PBEsol gives Si: the Si(001) surface with 1 B, 1 Ge and 1 Si added, structure c637f8 an E − E_initial of 0.25 eV.